According to PBEsol on r2SCAN geometries, vacancy-mediated platinum diffusion in Nb2N (P-31m) (on Nb's site, paired with a vacancy of Nb) (remark: not checked against measurements) has a solute–vacancy binding energy (positive = attractive) of 0.26 eV.